Crystal  Space group  System  Functional  Mean atomic volume [Å³ per atom]
WNi2Al  Fm-3m  at 4 GPa  EAM (force field)  13.4